Crystal  Symmetry  System  Method  Remark  Result
Pb<sub>6</sub>S<sub>2</sub>SeTe<sub>3</sub>  #12  -  PET-MAD-S 1.6 (machine-learned potential)  -  bulk modulus B<sub>0</sub> 45 GPa
Pd<sub>2</sub>Au<sub>4</sub>In<sub>3</sub>  #15  -  GGA-PBEsol  -  atomic volume 17.8 Å³ per atom
Ta<sub>6</sub>CrRu  #139  -  r2SCAN meta-GGA  -  density of states N(E) averaged over approximately E<sub>F</sub> ± 0.2 eV 0.609 states/eV per atom
LaRu<sub>2</sub>Ga<sub>3</sub>  #191  neutral ruthenium vacancy (V<sub>Ru</sub>), 36-atom supercell, referenced to the pure elements  GGA-PBEsol  -  defect formation enthalpy ΔH<sub>f</sub> 0.61 eV
Ta<sub>2</sub>NbMo<sub>2</sub>S<sub>10</sub>  #1  substitutional antimony on the sulfur site (Sb<sub>S</sub>) (site 5 of 10), 1 out of 20  SOGGA  doubtful: it includes the strain energy of another functional's geometry  ΔE<sub>sub</sub> 2.00 eV
Sc2MnTeO8  Cmmm  V substituting for Te, 1 in 4  GGA-PBEsol  -  maximum site-projected spin moment 2.422 μ_B
Si<sub>5</sub>CGe<sub>4</sub>  #82  -  evGW0@PBEsol  -  calculated widest gap in the density of states around E<sub>F</sub> 0.980 eV; calculated energy gap between occupied and unoccupied states 0.980 eV
K2Li2PbO4  C2/m  -  SevenNet-l3i5 (machine-learned potential)  -  atomic volume 14.2 Å³ per atom
Sc3MnN  R-3c  -  HSE06 hybrid DFT  -  calculated bandgap energy 0.00 eV
Hf<sub>2</sub>Zr<sub>2</sub>VN<sub>5</sub> (110) surface  #12  11.9-Å-thick slab  r2SCAN meta-GGA  doubtful  density of states N(E) averaged over approximately E<sub>F</sub> ± 0.2 eV 0.255 states/eV per atom; electron spin polarization in an energy window around E<sub>F</sub> -17.79 %; maximum site-projected spin moment 1.877 μ_B
Pd<sub>5</sub>Cu<sub>5</sub>B<sub>2</sub>  #216  substitutional oxygen on the boron site (O<sub>B</sub>), 1 out of 4  GGA-PBEsol  -  density of states N(E) averaged over approximately E<sub>F</sub> ± 0.4 eV 0.349 states/eV per atom
W3MoS5Te3  Pm  neutral S interstitial, 24-atom cell, from the pure elements  r2SCAN meta-GGA  doubtful: it includes the strain energy of another functional's geometry  defect formation enthalpy ΔH<sub>f</sub> 1.48 eV
LaNi<sub>4</sub>Si<sub>2</sub> (101) surface  #140  5.1-Å-thick slab  r2SCAN meta-GGA  -  surface energy γ 1.46 J m⁻²
SnGe14Si  R3m  neutral Cu interstitial, 48-atom cell, from the pure elements  r2SCAN meta-GGA  -  defect formation enthalpy ΔH<sub>f</sub> 1.91 eV
Hf4GePN2  P-6m2  (11-20) surface, 4.9 Å film  PET-MAD-S 1.6 (machine-learned potential)  -  surface energy γ 2.03 J m⁻²
Na2AgCl3  I4/mmm  neutral Na vacancy, 30-atom cell, from the pure elements  r2SCAN meta-GGA  -  defect formation enthalpy ΔH<sub>f</sub> 3.99 eV
CoSn<sub>4</sub> (110) surface  #68  8.2-Å-thick slab  HSEsol  -  calculated bandgap energy 0.00 eV
TiV<sub>3</sub>  #225  neutral titanium vacancy (Vac<sub>Ti</sub>), 32-atom cell, V-rich growth conditions  PET-OMAD-S (machine-learned potential)  -  defect formation enthalpy ΔH<sub>f</sub> 2.21 eV
ordered GaTe<sub>0.375</sub>Se<sub>0.625</sub>  -  nanosheet  HSE06 hybrid DFT  -  calculated widest gap in the density of states around E<sub>F</sub> 2.334 eV; calculated energy gap between occupied and unoccupied states 2.334 eV
RbGaSbH  P3m1  (11-20) surface, 10.9 Å film  DFT-LDA  -  electron affinity χ 2.78 eV
Zr5Al2Sb  Fmmm  Sn substituting for Sb, 1 in 4  HSE06 hybrid DFT  doubtful: it includes the strain energy of another functional's geometry  ΔE<sub>sub</sub> 0.83 eV
In<sub>3</sub>Ga<sub>3</sub>As<sub>5</sub>Sb  #25  substitutional zinc on the indium site (Zn<sub>In</sub>) (next to 4 As), 1 out of 6  mBEEF  doubtful: it includes the strain energy of another functional's geometry  ΔE<sub>sub</sub> 0.55 eV
MgLa2GeO6  R-3  -  GGA-PBEsol  -  lattice constant a 5.512 Å; length of lattice vector c 13.26 Å
MgZrCo4  F-43m  neutral Zr-on-Co antisite, 24-atom cell  GGA-PBEsol  -  density of states N(E) averaged over approximately E<sub>F</sub> ± 0.4 eV 1.131 states/eV per atom; electron spin polarization in an energy window around E<sub>F</sub> -35.98 %; net μ<sub>spin</sub> per cell 9.304 μ_B; maximum site-projected spin moment 0.924 μ_B